Calculated properties

We ran DFT-r2SCAN on Zr in Al at 600 K and found that its volume change per solute atom is 9.44 Å3.